With r²SCAN+rVV10, we obtain for tris(cyclopentadienyl)lanthanum adsorbed on a full inhibitor layer of (dimethylamino)trimethylsilane (bound by SiMe3(NMe2) → SiC5H14N* + ½ H2; 2.0 per nm²), less one molecule per cell, on W(110) (clean surface) (in-plane cell area 1.48 nm²) a shortest C–W distance between the molecule and the surface (C in the molecule, W in the surface) of 2.13 Å, a height of the precursor La atom above the topmost heavy atom of the undisturbed layer of -0.3 Å and a total Bader charge of the adsorbed molecule of -1.16 e.